First-principles data

PET-MAD-S 1.6+D3(BJ) (machine-learned potential) predicts that AgCuGa2Te3Se (Cm) has an atomic volume of 27 A^3/atom. r²SCAN gives ScLaSe3 (P21/m) a lowest optical phonon frequency at Γ (imaginary shown as negative) of 33.47 cm-1. r²SCAN gives Sc6O (P-31m) (-1.2% (0001) biaxial strain) a density of states within about 0.2 eV of the Fermi energy of 1.436 states/eV per atom, a strain energy of 3.276 meV atom⁻¹ and a direction-averaged in-plane stress σip (positive for tension) of -2.014 GPa. GGA-PBEsol gives Ti6IrBi (Pm-3) (at p = 1.5 GPa) a density of states within about 0.2 eV of the Fermi energy of 1.119 states/eV per atom.